DFT results

Within HSE06-D3(BJ)//r²SCAN+rVV10, the etch step (*Ge)SiI3 + I2(g) → *GeI + SiI4(g) (I2 breaking the last Si-Ge back bond) on Ge(111) surface with each topmost Ge atom bonded to one H atom (supercell cross-section 1.25 nm²) (remark: not checked against measurements) is found to have a reactant adsorption energy (negative if bound) of -0.70 eV, a reaction energy from separated reactants to separated products of -0.98 eV, an adsorbed product complex energy with respect to the isolated reactants of -1.71 eV and a desorption energy of the gas-phase product of 0.73 eV.
The reaction O-H* + SiCl4 → O-SiCl3* + HCl (first ligand exchange) on OH-terminated amorphous SiO2 (4.1 OH/nm²) (periodic surface cell, 1.45 nm²) was studied in RPBE//r²SCAN+rVV10 (remark: not checked against measurements; one patch of a glass that a learned potential made), where its adsorption energy before reaction (negative if bound) equals 0.26 eV, its reaction energy from separated reactants to separated products equals 0.02 eV, its energy of the separated products relative to the separated reactants, at the best site found equals -0.02 eV, its product-complex energy relative to the separated reactants (products adsorbed, not yet desorbed) equals 0.09 eV and its product desorption energy equals -0.08 eV.
Within RPBE//r²SCAN+rVV10, the reaction SiCl4(g) + H* → SiCl3* + HCl(g) (exchange with a surface group; the two bonds swap partners) at a surface Si atom that is rebonded to a step on hydrogen-covered silicon (001)-2×1 surface containing rebonded SB steps (periodic surface cell, 4.73 nm²) (remark: not checked against measurements) is found to have an adsorption energy before reaction (negative if bound) of 0.26 eV, a reaction energy from separated reactants to separated products of 0.75 eV, a product-complex energy relative to the separated reactants (products adsorbed, not yet desorbed) of 0.96 eV and a product desorption energy of -0.21 eV.
The ligand transfer F* + NbCl5 → Cl* + NbFCl4, which hands Cl to a top Hf atom (originally bonded to 5 F and 3 O) on fluorinated m-HfO2(-111) with 18.3 F/nm² (1.31 nm^2 surface supercell) was studied in rev-vdW-DF2//r²SCAN+rVV10 (remark: not checked against measurements; the starting site has a lower form; the surface is metastable, as it has a lower form), where its adsorption energy before reaction (negative if bound) equals -0.53 eV, its final-state energy before desorption, relative to the separated reactants equals -0.73 eV and its overall reaction energy for the lowest-energy surface structure found, separated reactants to separated products equals 0.19 eV.